{"compound": "TaNbC2", "space_group": "R-3m", "system": "(10-14) surface", "method": "RPBE", "remark": "on (10−14), N next to Ta, H to C", "energy of NH3's fragments side by side in RPBE [eV]": 0.40}
{"compound": "CuDySi", "space_group": "P6₃/mmc, hexagonal", "system": "(101̄2) slab", "method": "RPBE", "remark": "on (10−12), N next to Cu and Dy, H to Dy and Si", "energy of NH3's fragments side by side in RPBE [eV]": -0.63}